Simulation summary

With HSE06 ΔSCF on r2SCAN+rVV10 geometries, we obtain for a surface O atom (bonded to 3 Zn, and to Zr of the adsorbate; 0.1 Å above the adsorbate-free surface's top heavy atom; one of 2 alike) beside the adsorbed product of the step ZrCp(NMe2)3 → Zr(C5H5)(NMe2)2* + NMe2* on pristine wurtzite ZnO(10-10) (surface coverage 0.75 nm⁻²) (remark: its lab check passed, but had no case like this; the product may have lower forms) an O 1s BE (vs. E_vac of the adsorbate-free surface, one-point calibration to experiment) of 535.49 eV and an O 1s core-level shift with respect to the substrate line of 0.12 eV. With DFT (r2SCAN), we obtain for Ge on B's site in cubic BAs (F-43m) (in its lowest form at each charge) (remark: not checked against measurements) a principal value of the isotropic elastic dipole tensor, P, for q = +1 and E_F = E_VBM (positive = expansive) of 14.4 eV. With RPBE//rev-vdW-DF2, we obtain for bond scission in Co(CO)3(NO)* to give Co(CO)2(NO)* and CO* on Si-terminated CoSi2(111) with a pre-existing I adlayer of 5.4 atoms per nm² (in-plane cell area 1.12 nm²) (remark: DFT didn't follow the whole path; the clean surface's value is doubtful; it binds differently on the clean surface) a transition-state destabilisation relative to the clean surface, both energies referenced to the gas (positive = less stable) of 1.48 eV. With DD-PBE0 on r2SCAN+rVV10 geometries, we obtain for lanthanum- and potassium-codoped perovskite CaTiO3, 1 La and 1 K for Ca per 8 formula units (lowest arrangement found, stress-free, space group R3) (remark: not checked against measurements) a theoretical E_g of 4.14 eV. Calculations on an F atom (in F4Mo; bonded to Mo; F-Mo 1.83 Å; one of 2 alike) of reacted MoF6 (split into F3Mo (on N) and 3 × F (on Si)) on adsorbate-free β-Si3N4(0001) (surface coverage 0.67 nm⁻²) with r2SCAN on r2SCAN+rVV10 geometries (remark: the surface is metastable, as it has a lower form; other products may be lower) yield an atoms-in-molecules (AIM) charge on F in the ground state of -0.55 e and a full span of initial-state F 1s XPS shifts within the set of like atoms (highest − lowest) of 0.10 eV. With PBEsol ΔSCF on r2SCAN+rVV10 geometries, we obtain for a surface O atom (bonded to Si, and to Mo of the adsorbate; 0.1 Å above the adsorbate-free surface's top heavy atom) beside reacted Mo(NtBu)2(NMe2)2 (turned into C12H31MoN4 (with H from the slab, on O)) on Si(100)-(2×1) with one OH and one H coadsorbed on each dimer in a non-alternating arrangement along the row (surface coverage 0.42 nm⁻²) (remark: its lab check passed, but had no case like this; the surface is metastable, as it has a lower form; other products may be lower) an O 1s BE (vs. E_vac of the adsorbate-free surface, one-point calibration to experiment) of 534.79 eV. With optB88-vdW//rev-vdW-DF2, we obtain for Ir(chd)* + O* → Ir* + cyclo[CH(O)CHCH2CH2CHCH]* on Ir(100) (chd: 1,3-cyclohexadiene) (remark: this method puts whole depositions too far uphill) a reaction energy for separately adsorbed reactants and products of 0.34 eV. With r2SCAN ΔSCF on r2SCAN+rVV10 geometries, we obtain for a surface Ga atom (bonded to 4 O, and to O of the adsorbate; 2.2 Å below the adsorbate-free surface's top heavy atom) beside the adsorbed product of the step O-InCl2* + H2O → O-InCl(OH)* + HCl (earlier: InCl3 monomer binds at O-H and loses Cl as HCl) on amorphous InGaZnO4 with 6.9 OH groups/nm² (surface coverage 0.86 nm⁻²) (remark: its lab check passed, but had no case like this; one small patch, and a learned potential made the glass; the surface is metastable, as it has a lower form; its calibration, in a metal, may not carry over; the product may have lower forms) a Ga 2p3/2 BE (vs. E_vac of the adsorbate-free surface, one-point calibration to experiment) of 1121.73 eV. With DFT (r2SCAN), we obtain for Sc solute at the fcc Cu Σ5 (001) twist boundary (sitting substitutionally on Cu positions, solute excess counted as 3.13 solute atoms per nm²) a closest Sc-Cu approach of 2.71 Å, a QTAIM (Bader) atomic charge of the Sc solute of 1.60 e and a GB expansion along the plane normal, referenced to the clean GB of 0.21 Å. With r2SCAN on HSE06 geometries, we obtain for the vacancy–vacancy complex (V_C–V_C) in carbon (Fd-3m) (charge -1, spin 1/2, about Cs symmetry, nucleus: C with 4 C at 1.54 to 1.55 Å, 2.46 Å from the atom with the most spin, mean of 4 alike) (remark: may be spin-contaminated) a spin density integrated over the atom's Voronoi cell of 0.029 electrons. With r2SCAN with semicore states, we obtain for an O atom (bonded to 3 Ga at 1.86 to 2.03 Å) in amorphous Ga-Zn oxide (Ga:Zn = 1:1) (defect-free, quenched sample 8) (remark: such values missed their lab check; a learned potential made the glass; the sign means little, as η is near 1) an oxygen-17 quadrupolar coupling C_Q of 5.05 MHz. With r2SCAN+rVV10, we obtain for a substitutional Ti impurity at the Zn site in ordered Mg0.5Zn0.5Se (P-4m2) (atomically ordered alloy) (remark: the spin is unsure) an unpaired-electron count n_unp at a net charge of +2 of 0.0, an unpaired-electron count n_unp at a net charge of +1 of 1, an unpaired-electron count n_unp at a net charge of 0 of 2, a Ti local moment for q = +1 (PAW sphere) of 0.90 Bohr magnetons and a Ti local moment for q = 0 (PAW sphere) of 1.62 Bohr magnetons. Calculations on gaseous CoCp(CO)(CNMe) (name: carbonyl(cyclopentadienyl)(methyl isocyanide)cobalt) with binary-encounter-Bethe (BEB) theory on Hartree-Fock orbitals with an ωB97M-V threshold (remark: not checked against measurements; its ionization threshold is unsure) yield a total electron-impact ionization cross section at 50 eV of 20.1 Å², a total electron-impact ionization cross section at 70 eV of 22.0 Å², a total electron-impact ionization cross section at 100 eV of 22.2 Å², a total electron-impact ionization cross section at 200 eV of 18.6 Å², a total electron-impact ionization cross section at 500 eV of 11.6 Å² and a total electron-impact ionization cross section at 1000 eV of 7.19 Å². Calculations on Zn/GaS monolayer with one upper-face S monovacancy (one Zn atom, no substrate) (in its most strongly bound position) with r2SCAN+rVV10 (remark: a lower state that displaces an atom of the sheet isn't counted) yield a signed height from the midplane of the layer, positive above of 1.78 Å, a Bader partial charge of zinc of 0.02 e, a Hirshfeld moment on Zn of 0.45 Bohr magnetons and a total spin moment M_tot of 2 Bohr magnetons. With PBEsol on HSE06 geometries, we obtain for a substitutional Rh impurity at the Ti site in rutile titanium dioxide (charge +1, spin 1, about Cs symmetry, nucleus: Ti with 6 O at 1.92 to 2.04 Å, 2.99 Å from the atom with the most spin, mean of 2 alike) (remark: not checked against measurements) an e²qQ/h of ⁴⁷Ti of -19.8 MHz. With PBEsol ΔSCF on r2SCAN geometries, we obtain for a substitutional Br impurity at the O site in monoclinic hafnium oxide (charge -1, on the O site with 3 Hf at 2.04 to 2.14 Å, atom: Hf with 6 O at 2.12 to 2.32 Å and 1 Br at 2.49 Å, 2.5 Å from the defect) (remark: such values missed their lab check, which had only other elements; the frozen core may make Hf's shifts 10 to 20% too large; less sure, as charge may have moved towards the hole) an E_B(Hf 4f) − E_B(Hf 4f, perfect crystal) of -1.76 eV. With hybrid DFT (HSE06), we obtain for a substitutional Sn impurity at the P site in gallium phosphide (spin magnetic moments of 1 and 0 μB in charge states 0 and -1, respectively) (remark: such values missed their lab check) a PL FWHM (0 K, electron capture, initial charge 0) of 0.20 eV and an emission bandwidth at 0 K for hole capture by a center of charge -1 of 0.15 eV. With DFT (r2SCAN), we obtain for a single O vacancy near where Al2O3 meets the In-terminated (001) face of InP (1.1 Å into the amorphous Al2O3 from interface 1, the upper cation-terminated (001) face of InP against Al2O3, at a site bonded to 2 Al + 1 In, Fermi level at the VBM of InP, against O2 molecules) (remark: one site in one model; not checked against measurements) a formation energy, charge state +1 of 3.78 eV and a formation energy, charge state 0 of 4.71 eV. With hybrid DFT (HSE06), we obtain for the Hf–N complex (Hf_Al–N_O) in sapphire (alumina) (lowest-energy structure taken separately for each charge) (remark: the supercell may bias an open shell's anisotropy; not checked against measurements) a gradient of formation energy against tensile biaxial strain, (001) plane, charge -1, p-type limit (E_F at VBM) of -512 meV/%, a dE_f/dε for uniaxial stress ∥ [100] (ε > 0 in tension, q = -1, E_F = E_VBM, min. over orientations) of -201 meV/% and a max. dE_f/dε over orientations (uniaxial stress ∥ [100], tensile ε > 0, q = -1, E_F = E_VBM) of -144 meV/%. Calculations on the Zn–vacancy complex (Zn_Ga–V_O) in monoclinic gallium oxide (charge -1, on the O site with 3 Ga at 1.84 to 1.94 Å and the Ga site with 6 O at 1.94 to 2.07 Å, atom: Zn with 5 O at 1.98 to 2.15 Å, part of the defect) with r2SCAN ΔSCF (remark: such values missed their lab check, which had only other elements) yield a Zn 2p XPS chemical shift vs. Zn on the Ga site (q = -1) of 0.50 eV, an initial-state term of ΔE_B(Zn 2p) (reference: Zn on the Ga site, defect charge -1) of 0.79 eV and a core-hole screening contribution to the Zn 2p binding-energy shift with respect to substitutional Zn_Ga with charge -1 of -0.29 eV. With DFT (r2SCAN), we obtain for Cu on a Si site at the Si-terminated CoSi2(111)/N-terminated wurtzite AlN(000-1) coincidence interface (solute coverage 1 atom per 1.10 nm², 9:13 coincidence cell, 13.9° rotation, AlN strained 0.7% and 0.7%) (remark: not checked against measurements; an idealized interface, with no sites tried inside the AlN) an energy of the solute at its most stable segregation site minus that on a substitutional site in bulk CoSi2 of -1.30 eV. With rev-vdW-DF2, we obtain for RuOF4 adsorbed on Ru(0001) precovered with 15.7 Zn per nm² (1.02 nm² cell) (remark: an adsorbed state may be short-lived) a minimum adsorbate–surface F–Zn distance of 2.05 Å, a minimum adsorbate–surface O–Zn distance of 1.99 Å, a largest Ru-F bond length inside the adsorbate of 2.03 Å and a length of the Ru–O bond in the adsorbed state of 1.92 Å. With ωB97M-V//ωB97X-D3(BJ), we obtain for the gas-phase oxidative addition MoHCp(CO)2 + H2O → MoH2Cp(OH)(CO)2 an Eckart transmission coefficient for the highest-energy transition state at 100 °C of 2.9, an Eckart transmission coefficient for the highest-energy transition state at 200 °C of 1.9, an Eckart transmission coefficient for the highest-energy transition state at 300 °C of 1.6 and an Eckart transmission coefficient for the highest-energy transition state at 400 °C of 1.4. Calculations on the reaction AlCpCl* → AlCl* + (Cp)* on Al/Ru-terminated RuAl(110) with harmonic transition-state theory on r2SCAN+rVV10//rev-vdW-DF2 (remark: the same calculation in rev-vdW-DF2 missed its lab check on barriers; an adsorbate's ring lies on the surface, and has nearly left its metal; the slab's lower magnetic state isn't used) yield a log10 k_f(200 °C) in s⁻¹ of 11.4, a log10 k_f(300 °C) in s⁻¹ of 11.8 and a log10 k_f(400 °C) in s⁻¹ of 12.0. With PBEsol ΔSCF on r2SCAN geometries, we obtain for the vacancy–H complex (V_O–H_i) in hafnon (hafnium silicate) (charge -3, atom: Hf with 1 H at 1.87 Å, 6 O at 2.21 to 2.73 Å, 1 Si at 2.52 Å and 1 Hf at 3.05 Å, 1.5 Å from the defect) (remark: such values missed their lab check, which had only other elements; the frozen core may make Hf's shifts 10 to 20% too large) an E_B(Hf 4f) − E_B(Hf 4f, perfect crystal) of -3.62 eV. With DFT (r2SCAN), we obtain for the P–vacancy complex (P_Si–V_Si) in 4H-silicon carbide (h and k Si sites, moment 3 μB for q = 0 and 2 μB for q = -1, metastable structure for q = -1) (remark: the spin is unsure; such energies were too low in their lab check) a classical (Franck-Condon) emission energy for radiative electron capture at charge 0 of 0.91 eV, a vertical photoionisation energy for electron release from charge state -1 of 1.43 eV, an E_em^vert (h⁺ capture, initial q = -1) of 1.18 eV and an optical ionization energy (vertical) for hole detrapping from charge 0 of 1.70 eV. With hybrid DFT (HSE06), we obtain for the C–Ta complex (C_O–Ta_Zr) in baddeleyite (zirconia) (defect charge 0, S = 1/2, O position (4 × Zr, d_avg = 2.21 Å), ~C1 point symmetry) (remark: this charge is never the stable one) a spin population summed over all C atoms of 0.69 electrons, a spin population summed over all O atoms of 0.20 electrons, a spin population summed over all Ta atoms of -0.01 electrons and a spin population summed over all Zr atoms of 0.12 electrons. With DFT (r2SCAN), we obtain for a Zn atom (bonded to 4 O; 3.08 Å from the defect) at interstitial H (charge -1; as H on metal; nearest metals Zn at 1.6 Å, Zn at 1.7 Å, In at 2.9 Å, In at 2.9 Å and Zn at 3.0 Å) in a-InGaZnO (In:Ga:Zn = 1:1:4) (remark: such values missed their lab check; a learned potential made the glass; usually not the lowest form at this charge) a ⁶⁷Zn C_Q of -10.6 MHz and an electric-field-gradient (EFG) asymmetry η of 0.65. Calculations on H_i migration in hafnium diboride (P6/mmm) (highest saddle point along the three-dimensional migration path, H with 2 B in its first coordination shell) with DFT (r2SCAN) (remark: rough, from a coarse k-mesh) yield a defect relaxation volume of 3.6 Å³. With r2SCAN with semicore states, we obtain for an In atom (bonded to 6 O at 2.10 to 2.47 Å) in a-InGaZnO (In:Ga:Zn = 1:4:1) (pristine, quenched model 8) (remark: such values missed their lab check, which had only other elements; a learned potential made the glass) a quadrupole coupling constant C_Q of ¹¹⁵In of 179 MHz. Calculations on Pt on Si's site in ZrSi2 (Cmcm) (the lowest of the inequivalent sites) with DFT (r2SCAN) (remark: not checked against measurements) yield a defect formation energy of dissolved Pt, chemical potentials fixed by bulk Pt and bulk Si of -1.09 eV. Calculations on the Co interstitial in alpha-arsenic telluride with r2SCAN+rVV10 with HSE06 band edges (remark: a lower state may be missing; spin-orbit coupling matters here, and is left out; less sure for a partly filled d or f shell; a charge may not be stable; this method missed its lab check) yield a (+2/+3) charge transition level above the VBM of 0.11 eV and a (+2/+3) charge transition level below the CBM of 0.65 eV.